MgP₂N₄ [I4̄] was studied in r2SCAN, where its net magnetic moment equals 0.00 μB per atom.
Within r2SCAN, CsYHgTe₃ (cesium yttrium mercury telluride) [Cmcm] is found to have a net magnetic moment of 0.00 μB per atom.
Cs2Cr3ThO12 [R3] was studied in PBEsol, where its net magnetic moment equals 0.00 μB per atom.
Y₂Tc₂O₇ (yttrium technetium oxide) [Fd3̄m] was studied in r2SCAN, where its net magnetic moment equals 0.00 μB per atom.
Within PBEsol, Cu₂GeSe₃ [P1] is found to have a net magnetic moment of 0.00 μB per atom.
ThSiTe [I4/mmm] was studied in r2SCAN+rVV10, where its net magnetic moment equals 0.00 μB per atom.
Within r2SCAN, Li₂FeCl₄ (lithium iron chloride) [Cmmm] is found to have a net magnetic moment of 0.00 μB per atom.
Within r2SCAN+rVV10, Ba₃Sn₃O₁₀H₂ [Pm] is found to have a net magnetic moment of 0.00 μB per atom.